Calculations on an As-for-S substitution in ordered PbS0.5Se0.5 (R-3m, rhombohedral) (1 in 7) with PET-OMAD-S (machine-learned potential) yield a ΔE_sub of 1.30 eV.
Calculations on the (11-20) surface of O3-type NaCrS2 (R-3m) (7.1 Å film) with BLYP (remark: doubtful: it includes the strain energy of another functional's geometry) yield a surface energy of 0.61 J/m2.
With PET-MAD-S 1.6 (machine-learned potential), we obtain for TiMoAlC (P-3m1) an elastic stiffness coefficient c44 of 129.4 GPa.
Calculations on a neutral B-on-Al antisite defect (site 3 of 3) in B2Al3P4As (R3m, rhombohedral) (40-atom cell, from the pure elements) with SevenNet-0 (machine-learned potential) yield a ΔEf of 0.41 eV.
With HSE06@PBE, we obtain for a Sb-for-Ge substitution in Na2GeO3 (Cm, monoclinic) (1 in 6) a calculated widest gap in the density of states around EF of 2.605 eV, a calculated E_LUMO − E_HOMO of 1.179 eV, a net spin magnetisation per cell of 1 μ_B and a largest on-site spin moment of 0.152 μ_B.
Calculations on the (110) surface of Ti2PtAu (P4/mmm) (8.0 Å film) with EAM (force field) yield a surface energy of 1.41 J/m2.
With PET-OMat-S (machine-learned potential), we obtain for the (100) surface of Ag2CuSn (Pmn21) (4.6 Å film) a surface energy of 0.61 J/m2.
Calculations on Ga6AsP3N2 (P1) with GGA-PBEsol yield an excess enthalpy over a mechanical mixture of Cmc21 Ga3P2N and Cmc21 Ga3As2N of 2.854 meV atom⁻¹.